DFT results

compound; symmetry; system; functional; remark; result
alpha-quartz SiO2; -; hydrogen–carbon complex (H_i–C_O), charge 0, C1 symmetry, atom: the defect's H, with 1 C as neighbours; DFT-r2SCAN; -; "largest wavenumber from the one-atom partial Hessian (rest of the lattice frozen) 3067 cm-1; single-atom vibrational frequency along the axis of intermediate stiffness with all other atoms frozen 968 cm-1; lowest principal Einstein frequency of the atom with the rest of the lattice held fixed 443 cm-1"
4H-SiC; #186; titanium–fluorine complex (Ti_Si–F_C), 4H polytype, charge +3, C1 symmetry, atom: the defect's F, with 3 Si and 1 Ti as neighbours; HSE06 at r²SCAN's lattice; -; largest wavenumber from the one-atom partial Hessian (rest of the lattice frozen) 397 cm-1
monoclinic HfO2; #14; hydrogen–barium complex (H_i–Ba_Hf), charge -3, C1 symmetry, atom: the defect's H, with 3 Hf, 4 O and 1 Ba as neighbours; DFT-r2SCAN; may depend on the cell's size and k-points; "largest wavenumber from the one-atom partial Hessian (rest of the lattice frozen) 1319 cm-1; single-atom vibrational frequency along the axis of intermediate stiffness with all other atoms frozen 1273 cm-1; lowest principal Einstein frequency of the atom with the rest of the lattice held fixed 906 cm-1"
c-Si; -; sulfur–carbon complex (S_Si–C_Si), charge +1, C3v symmetry, atom: the defect's C, with 3 Si as neighbours; DFT-r2SCAN; -; "largest wavenumber from the one-atom partial Hessian (rest of the lattice frozen) 664 cm-1; single-atom vibrational frequency along the axis of intermediate stiffness with all other atoms frozen 658 cm-1; lowest principal Einstein frequency of the atom with the rest of the lattice held fixed 364 cm-1"